Calculated properties

Crystal  System  Theory  Result
cobalt–iridium neutral-atom pair in isolation  unrestricted formalism, lowest electronic state obtained  scalar-relativistic r2SCAN  expectation value of S² (1.4 Å apart) 2.01; expectation value of S² (1.5 Å apart) 6.03; expectation value of S² (1.6 Å apart) 6.03; expectation value of S² (1.8 Å apart) 6.04; expectation value of S² (2 Å apart) 12.07
an isolated pair of neutral As and Nb atoms  lowest electronic state found, spin-unrestricted  scalar-relativistic r2SCAN  expectation value of S² (2.2 Å apart) 2.20
an isolated pair of neutral C and Cd atoms  lowest electronic state found, spin-unrestricted  scalar-relativistic r2SCAN  expectation value of S² (0.45 Å apart) 2.01; expectation value of S² (0.5 Å apart) 2.01; expectation value of S² (0.6 Å apart) 2.02; expectation value of S² (0.7 Å apart) 2.01; expectation value of S² (0.8 Å apart) 2.01; expectation value of S² (0.9 Å apart) 2.01
an isolated pair of neutral F and Sb atoms  lowest electronic state found, spin-unrestricted  scalar-relativistic r2SCAN  expectation value of S² (0.2 Å apart) 0.00; expectation value of S² (0.25 Å apart) 0.00; expectation value of S² (0.3 Å apart) 0.00; expectation value of S² (0.35 Å apart) 0.00; expectation value of S² (0.4 Å apart) 0.00; expectation value of S² (0.45 Å apart) 0.00
hydrogen–platinum neutral-atom pair in isolation  unrestricted formalism, lowest electronic state obtained  scalar-relativistic r2SCAN  expectation value of S² (1.3 Å apart) 0.75
argon–bromine neutral-atom pair in isolation  unrestricted formalism, lowest electronic state obtained  scalar-relativistic r2SCAN  expectation value of S² (1.1 Å apart) 0.75; expectation value of S² (1.2 Å apart) 0.75; expectation value of S² (1.3 Å apart) 0.75; expectation value of S² (1.4 Å apart) 0.75; expectation value of S² (1.5 Å apart) 0.75; expectation value of S² (1.6 Å apart) 0.75
phosphorus–xenon neutral-atom pair in isolation  unrestricted formalism, lowest electronic state obtained  scalar-relativistic r2SCAN  expectation value of S² (1.2 Å apart) 0.76; expectation value of S² (1.3 Å apart) 0.76; expectation value of S² (1.4 Å apart) 0.76; expectation value of S² (1.5 Å apart) 0.76; expectation value of S² (1.6 Å apart) 0.76; expectation value of S² (1.8 Å apart) 0.76
an isolated pair of neutral K and Rh atoms  lowest electronic state found, spin-unrestricted  scalar-relativistic r2SCAN  expectation value of S² (1.2 Å apart) 0.00; expectation value of S² (1.3 Å apart) 0.00; expectation value of S² (1.4 Å apart) 0.00; expectation value of S² (1.5 Å apart) 0.00; expectation value of S² (1.6 Å apart) 0.00; expectation value of S² (1.8 Å apart) 0.00
an isolated pair of neutral Mg and Pt atoms  lowest electronic state found, spin-unrestricted  scalar-relativistic r2SCAN  expectation value of S² (0.25 Å apart) 0.00; expectation value of S² (0.3 Å apart) 2.02; expectation value of S² (0.35 Å apart) 2.01; expectation value of S² (0.4 Å apart) 2.01; expectation value of S² (0.45 Å apart) 0.00; expectation value of S² (0.5 Å apart) 2.01
cobalt–silver neutral-atom pair in isolation  unrestricted formalism, lowest electronic state obtained  scalar-relativistic r2SCAN  expectation value of S² (0.3 Å apart) 0.00; expectation value of S² (0.35 Å apart) 0.00; expectation value of S² (0.4 Å apart) 0.00; expectation value of S² (0.45 Å apart) 0.00; expectation value of S² (0.5 Å apart) 0.90; expectation value of S² (0.6 Å apart) 0.00
argon–hafnium neutral-atom pair in isolation  unrestricted formalism, lowest electronic state obtained  scalar-relativistic r2SCAN  expectation value of S² (0.3 Å apart) 2.01; expectation value of S² (0.35 Å apart) 2.01; expectation value of S² (0.4 Å apart) 2.01; expectation value of S² (0.45 Å apart) 0.00; expectation value of S² (0.5 Å apart) 0.00; expectation value of S² (0.6 Å apart) 0.00
krypton–silver neutral-atom pair in isolation  unrestricted formalism, lowest electronic state obtained  scalar-relativistic r2SCAN  expectation value of S² (0.3 Å apart) 0.75; expectation value of S² (0.35 Å apart) 0.75; expectation value of S² (0.4 Å apart) 1.76; expectation value of S² (0.45 Å apart) 3.75; expectation value of S² (0.5 Å apart) 3.76; expectation value of S² (0.6 Å apart) 0.76
magnesium–cesium neutral-atom pair in isolation  unrestricted formalism, lowest electronic state obtained  scalar-relativistic r2SCAN  expectation value of S² (3 Å apart) 0.77; expectation value of S² (3.25 Å apart) 0.76; expectation value of S² (3.5 Å apart) 0.76; expectation value of S² (3.75 Å apart) 0.76
calcium–ruthenium neutral-atom pair in isolation  unrestricted formalism, lowest electronic state obtained  scalar-relativistic r2SCAN  expectation value of S² (1.2 Å apart) 0.00; expectation value of S² (1.3 Å apart) 0.00; expectation value of S² (1.4 Å apart) 0.00; expectation value of S² (1.5 Å apart) 0.00; expectation value of S² (1.6 Å apart) 0.00; expectation value of S² (1.8 Å apart) 2.01
fluorine–barium neutral-atom pair in isolation  unrestricted formalism, lowest electronic state obtained  scalar-relativistic r2SCAN  expectation value of S² (0.5 Å apart) 3.77; expectation value of S² (0.6 Å apart) 0.76; expectation value of S² (0.7 Å apart) 0.75; expectation value of S² (0.8 Å apart) 0.76; expectation value of S² (0.9 Å apart) 0.75; expectation value of S² (1 Å apart) 0.75
iron–platinum neutral-atom pair in isolation  unrestricted formalism, lowest electronic state obtained  scalar-relativistic r2SCAN  expectation value of S² (1.3 Å apart) 2.01; expectation value of S² (1.4 Å apart) 6.02; expectation value of S² (1.5 Å apart) 6.03; expectation value of S² (1.6 Å apart) 6.03; expectation value of S² (1.8 Å apart) 6.04; expectation value of S² (2 Å apart) 6.04
zinc–iodine neutral-atom pair in isolation  unrestricted formalism, lowest electronic state obtained  scalar-relativistic r2SCAN  expectation value of S² (1.3 Å apart) 0.75; expectation value of S² (1.4 Å apart) 0.75; expectation value of S² (1.5 Å apart) 0.75; expectation value of S² (1.6 Å apart) 0.75; expectation value of S² (1.8 Å apart) 0.75; expectation value of S² (2 Å apart) 0.75
technetium–cadmium neutral-atom pair in isolation  unrestricted formalism, lowest electronic state obtained  scalar-relativistic r2SCAN  expectation value of S² (2.4 Å apart) 8.82; expectation value of S² (2.6 Å apart) 8.82
bromine–xenon neutral-atom pair in isolation  unrestricted formalism, lowest electronic state obtained  scalar-relativistic r2SCAN  expectation value of S² (0.7 Å apart) 0.75; expectation value of S² (0.8 Å apart) 0.75; expectation value of S² (0.9 Å apart) 0.75; expectation value of S² (1 Å apart) 0.75; expectation value of S² (1.1 Å apart) 0.75; expectation value of S² (1.2 Å apart) 0.75
lithium–tantalum neutral-atom pair in isolation  unrestricted formalism, lowest electronic state obtained  scalar-relativistic r2SCAN  expectation value of S² (0.9 Å apart) 0.00; expectation value of S² (1 Å apart) 0.00; expectation value of S² (1.1 Å apart) 0.00; expectation value of S² (1.2 Å apart) 0.00; expectation value of S² (1.3 Å apart) 0.00; expectation value of S² (1.4 Å apart) 0.00
an isolated pair of neutral Ne and Cr atoms  lowest electronic state found, spin-unrestricted  scalar-relativistic r2SCAN  expectation value of S² (2.6 Å apart) 12; expectation value of S² (2.8 Å apart) 12
free pair of neutral beryllium atoms  unrestricted formalism, lowest electronic state obtained  scalar-relativistic r2SCAN  expectation value of S² (1.2 Å apart) 2.03; expectation value of S² (1.3 Å apart) 2.01; expectation value of S² (1.4 Å apart) 2.00; expectation value of S² (1.5 Å apart) 2.04; expectation value of S² (1.6 Å apart) 2.05; expectation value of S² (1.8 Å apart) 2.05
lanthanum–osmium neutral-atom pair in isolation  unrestricted formalism, lowest electronic state obtained  scalar-relativistic r2SCAN  expectation value of S² (1.5 Å apart) 0.75; expectation value of S² (1.6 Å apart) 0.76; expectation value of S² (1.8 Å apart) 0.76; expectation value of S² (2 Å apart) 0.76
an isolated pair of neutral H and I atoms  lowest electronic state found, spin-unrestricted  scalar-relativistic r2SCAN  expectation value of S² (1.2 Å apart) 0.00; expectation value of S² (1.3 Å apart) 0.00